Computed values

Compound	System	Functional	Remark	Core-level C 1s binding energy (from the vacuum level of the adsorbate-free surface, calibrated to one measured line) [eV]
amorphous Al2O3 with 7.2 OH per nm²	C atom (bonded to H, O and 2 C; one of 4 alike) of intact adsorbed Ti(OiPr)4, coverage 0.45 per nm²	r2SCAN ΔSCF on r2SCAN+rVV10 geometries	its lab check passed, but had no case like this; one small patch, and a learned potential made the glass; the surface is metastable, as it has a lower form; a bond of the surface opens	291.66
(101)-oriented α-cristobalite SiO2 with a single-silanol surface concentration of 4.9 × 10¹⁴ cm⁻²	C atom (in a molecule with no bond to the surface; bonded to 3 H and Si; one of 3 alike) of intact adsorbed SiMe3(NH2), adsorption density 0.61 nm⁻²	PBEsol ΔSCF on r2SCAN+rVV10 geometries	its lab check passed, but had no case like this	289.77
hydroxylated m-HfO2(-111) surface with terminal OH, bridging OH and H2O coverages of 2.3, 2.3 and 2.3 nm⁻²	C atom (in C12H33HfN4; bonded to 2 H, N and C; one of 4 alike) of reacted Hf(NEtMe)4 (turned into C12H33HfN4 (with H from the slab, on Hf and O)), adsorption density 0.76 nm⁻²	r2SCAN ΔSCF on r2SCAN+rVV10 geometries	its lab check passed, but had no case like this; other products may be lower	290.47
bare monoclinic ZrO2(-111)	C atom (bonded to 3 H and N; one of 6 alike) of intact adsorbed SiH(NMe2)3, coverage 0.75 per nm²	PBEsol ΔSCF on r2SCAN+rVV10 geometries	its lab check passed, but had no case like this	290.52
clean (0001) surface of β-Si3N4	C atom (bonded to 3 H and N; C-N 1.50 Å; one of 3 alike) of intact adsorbed Hf(NEtMe)4, adsorption density 0.67 nm⁻²	r2SCAN ΔSCF on r2SCAN+rVV10 geometries	its lab check passed, but had no case like this; the surface is metastable, as it has a lower form; partly dissociated, with a bond stretched by over 18%	291.16